Calculations on Ta2NbTiN4 in Pmm2 (in the Ta2NbVN4 lattice) with HSEsol yield a density of states within about 0.2 eV of the Fermi level of 0.346 states/eV per atom.

With DFT (r2SCAN), we obtain for ordered Hf0.5Zr0.5B2 in Immm a density of states within about 0.2 eV of the Fermi level of 0.099 states/eV per atom, a Drude plasma energy (mean over directions) of 4.661 eV and a resistivity times mean free path, ρλ (mean over directions) of 22.59 10⁻¹⁶ Ω m².

With optB86b-vdW, we obtain for AgZn2Ga in R3m (shear strain of +3.38% between the [1-100] and [11-20] directions) a density of states within about 0.2 eV of the Fermi level of 0.279 states/eV per atom and a mean Fermi velocity of 9.885 10⁵ m/s.

Calculations on Ta3Cu in Pm-3n with DFT-LDA yield a density of states within about 0.2 eV of the Fermi level of 1.264 states/eV per atom, a shear modulus (Hill average) of 86.28 GPa, a Young's modulus (Hill average) of 228.2 GPa, an elastic constant C11 of 406.6 GPa, an elastic constant C12 of 117.5 GPa and an elastic constant C44 of 60.26 GPa.

With hybrid DFT (HSE06), we obtain for LaAgAl6 in P4/mmm a density of states within about 0.2 eV of the Fermi level of 0.204 states/eV per atom.

Calculations on VPd2 in Cmcm (on the lattice of VCu2) with hybrid DFT (HSE06) yield a density of states within about 0.2 eV of the Fermi level of 0.647 states/eV per atom.

With r2SCAN+rVV10, we obtain for D022 VPd3 in I4/mmm (+4.5% shear strain between [100] and [001]) a density of states within about 0.2 eV of the Fermi level of 0.815 states/eV per atom, a mean Fermi velocity of 3.311 10⁵ m/s, a spin polarisation near the Fermi level of 42.78 % and a largest spin moment on one atom of 1.429 μB.

With OFR2, we obtain for CoPdPt2N in P4/mmm a density of states within about 0.2 eV of the Fermi level of 1.243 states/eV per atom, a spin polarisation near the Fermi level of -41.71 % and a largest spin moment on one atom of 1.507 μB.